| Crystal | Case | Theory | Remark | Largest C–Sn–F bond angle [deg] |
|---|---|---|---|---|
| gaseous SnMe3F⁻ | doublet, anion of: fluorotrimethyltin | ωB97X-D3(BJ) | the ion is at best metastable | 166 |